Calculated properties

* ordered InP0.5As0.25Sb0.25 in P3m1: PET-OMat-S+D3(BJ) (machine-learned potential) C44 6.03 GPa, Voigt-Reuss-Hill Poisson ratio ν_VRH 0.391, hardness (Vickers, empirical estimate) 1.856 GPa, longitudinal sound velocity v_l (polycrystalline) 3.623 km/s, polycrystalline transverse sound velocity 1.535 km/s, elastic Debye temperature θ_D 169.0 K
* YAu4Sn in P4/mmm: PET-OMat-S (machine-learned potential) C44 20.01 GPa, Voigt-Reuss-Hill Poisson ratio ν_VRH 0.361, longitudinal sound velocity v_l (polycrystalline) 3.074 km/s, polycrystalline transverse sound velocity 1.432 km/s, elastic Debye temperature θ_D 173.9 K
* LaAgF4 in P4/mmm: PET-MAD-S 1.6 (machine-learned potential) C44 15.20 GPa, Voigt-Reuss-Hill Poisson ratio ν_VRH 0.349, longitudinal sound velocity v_l (polycrystalline) 4.291 km/s, polycrystalline transverse sound velocity 2.068 km/s, elastic Debye temperature θ_D 275.7 K
* Sc3CuAl2 in P4/mmm: PET-OMat-S (machine-learned potential) C44 75.49 GPa, Voigt-Reuss-Hill Poisson ratio ν_VRH 0.263, longitudinal sound velocity v_l (polycrystalline) 6.099 km/s, polycrystalline transverse sound velocity 3.459 km/s, elastic Debye temperature θ_D 431.3 K
* FeCo2Pt3Ni2 in P4mm: EAM (force field) (remark: doubtful: it relaxed to a cell whose proportions differ from the given one's by over 8%) C44 108.0 GPa, Voigt-Reuss-Hill Poisson ratio ν_VRH 0.380, longitudinal sound velocity v_l (polycrystalline) 4.390 km/s, polycrystalline transverse sound velocity 1.931 km/s, elastic Debye temperature θ_D 282.7 K
* ordered KHf0.25Ti0.75S2 in R-3m: PET-MAD-S 1.6 (machine-learned potential) C44 36.98 GPa, max. Γ phonon freq. (computed cell) 363.1 cm^-1, formation energy referenced to the R-3m phases of KHfS2 and KTiS2 -11.73 meV atom⁻¹, Voigt-Reuss-Hill Poisson ratio ν_VRH 0.257, longitudinal sound velocity v_l (polycrystalline) 5.396 km/s, polycrystalline transverse sound velocity 3.088 km/s
* Y2RuIn3 in P63/mmc: PET-MAD-S 1.6 (machine-learned potential) C44 69.85 GPa, Voigt-Reuss-Hill Poisson ratio ν_VRH 0.253, longitudinal sound velocity v_l (polycrystalline) 4.415 km/s, polycrystalline transverse sound velocity 2.538 km/s, elastic Debye temperature θ_D 298.1 K
* chalcopyrite zinc tin arsenide in I-42d: SOGGA11 C44 33.92 GPa, Voigt-Reuss-Hill Poisson ratio ν_VRH 0.322, longitudinal sound velocity v_l (polycrystalline) 4.173 km/s, polycrystalline transverse sound velocity 2.138 km/s, elastic Debye temperature θ_D 242.3 K [measured: transverse speed of sound = 2.49 km/s, Debye temperature = 271 K (from data near 4 K, thermal conductivity)]
* Pt5NiCu4 in P4/mmm: MACE-MPA-0 (machine-learned potential) C44 94.65 GPa, Voigt-Reuss-Hill Poisson ratio ν_VRH 0.334, longitudinal sound velocity v_l (polycrystalline) 4.157 km/s, polycrystalline transverse sound velocity 2.077 km/s, elastic Debye temperature θ_D 289.6 K
* CuHg2AlS4 in I-4: HSE06 C44 35.45 GPa, Voigt-Reuss-Hill Poisson ratio ν_VRH 0.322, longitudinal sound velocity v_l (polycrystalline) 4.069 km/s, polycrystalline transverse sound velocity 2.084 km/s, elastic Debye temperature θ_D 248.1 K
* CuGa2PS2 in I-4m2: HSE06 C44 54.17 GPa, Voigt-Reuss-Hill Poisson ratio ν_VRH 0.278, longitudinal sound velocity v_l (polycrystalline) 5.702 km/s, polycrystalline transverse sound velocity 3.162 km/s, elastic Debye temperature θ_D 389.9 K
* Pd8AuSn6 in R-3: PET-OMat-S (machine-learned potential) C44 21.86 GPa, Voigt-Reuss-Hill Poisson ratio ν_VRH 0.444, longitudinal sound velocity v_l (polycrystalline) 3.418 km/s, polycrystalline transverse sound velocity 1.087 km/s, elastic Debye temperature θ_D 136.0 K